## NpCuPO(100) slab (space group P4/nmm, no. 129), t_film = 5.6 Å
PBEsol results
magnetic moment: 0.79 μ_B/atom